With a search for surface states (r²SCAN), we obtain for calcite-type GaBO3 [R-3c] (face: (1 0 4), atoms: as cut) a calculated combined extension of occupied and unoccupied surface states into the gap of 1.67 eV, a calculated intrusion of filled surface bands into the bulk gap of 0.56 eV and a calculated energy depth to which empty surface states extend into the bandgap of 1.12 eV.

Calculations on cubic AlLaO₃ (face: (2 1 1)) with a search for surface states (r²SCAN) yield a calculated combined extension of occupied and unoccupied surface states into the gap of 0.11 eV, a calculated intrusion of filled surface bands into the bulk gap of 0.11 eV and a calculated energy depth to which empty surface states extend into the bandgap of 0.00 eV.

Calculations on Cd2GeO4 [Pnma] (face: (1 0 0), atoms: as cut) with a search for surface states (r²SCAN) yield a calculated combined extension of occupied and unoccupied surface states into the gap of 0.49 eV, a calculated intrusion of filled surface bands into the bulk gap of 0.49 eV and a calculated energy depth to which empty surface states extend into the bandgap of 0.00 eV.

Calculations on monticellite (MgCaSiO₄) [#62] (face: (1 2 1)) with a search for surface states (r²SCAN) (remark: may differ on a face or cut of like energy) yield a calculated combined extension of occupied and unoccupied surface states into the gap of 1.96 eV, a calculated intrusion of filled surface bands into the bulk gap of 1.47 eV and a calculated energy depth to which empty surface states extend into the bandgap of 0.48 eV.

With a search for surface states (r²SCAN), we obtain for Y₃TlO₆ [#148] (face: (2 1 4)) a calculated combined extension of occupied and unoccupied surface states into the gap of 0.82 eV, a calculated intrusion of filled surface bands into the bulk gap of 0.56 eV and a calculated energy depth to which empty surface states extend into the bandgap of 0.25 eV.

With a search for surface states (r²SCAN), we obtain for orthorhombic AlLuO₃ (face: (1 2 1)) a calculated combined extension of occupied and unoccupied surface states into the gap of 2.42 eV, a calculated intrusion of filled surface bands into the bulk gap of 0.81 eV and a calculated energy depth to which empty surface states extend into the bandgap of 1.61 eV.

Calculations on wurtzite-derived Mg2SbN3 [Cmc21] (face: (1 1 0)) with a search for surface states (r²SCAN) yield a calculated combined extension of occupied and unoccupied surface states into the gap of 0.41 eV, a calculated intrusion of filled surface bands into the bulk gap of 0.08 eV and a calculated energy depth to which empty surface states extend into the bandgap of 0.34 eV.

Calculations on Hg2CdZnS4 [I-4] with a search for surface states (r²SCAN+rVV10) (remark: may differ on a face or cut of like energy) yield a calculated combined extension of occupied and unoccupied surface states into the gap of 0.06 eV, a calculated intrusion of filled surface bands into the bulk gap of 0.06 eV and a calculated energy depth to which empty surface states extend into the bandgap of 0.00 eV.

With a search for surface states (r²SCAN), we obtain for CdBeGe₂P₄ [#82] (face: (1 1 0)) a calculated combined extension of occupied and unoccupied surface states into the gap of 0.57 eV, a calculated intrusion of filled surface bands into the bulk gap of 0.05 eV and a calculated energy depth to which empty surface states extend into the bandgap of 0.52 eV.

Calculations on Be₂GeSiN₄ [#31] (face: (0 1 0), atoms: as cut) with a search for surface states (r²SCAN) yield a calculated combined extension of occupied and unoccupied surface states into the gap of 1.16 eV, a calculated intrusion of filled surface bands into the bulk gap of 0.22 eV and a calculated energy depth to which empty surface states extend into the bandgap of 0.94 eV.

With a search for surface states (r²SCAN), we obtain for PtGeTe [#198] (remark: a narrow gap among heavy atoms, without spin-orbit coupling) a calculated combined extension of occupied and unoccupied surface states into the gap of 0.37 eV.